- AlLuGa2S6 [R3]: hybrid DFT (HSE06) cell volume per atom 20 Å³ per atom
- Al2TeSe4 [I4/m], biaxially strained by +2% in the (001) plane: DFT (r2SCAN) out-of-plane strain ε⊥ for the (001) orientation -0.567 %
- InLiCs2F6 [P-3m1]: PET-OMAD-S (machine-learned potential) frequency of the lowest Γ-point optical mode (negative values denote imaginary frequencies) 39.21 cm⁻¹
- rubidium borohydride (RbBH4) [F-43m], at the lattice parameters of CsBH4: DFT (LDA) calculated direct band gap 5.239 eV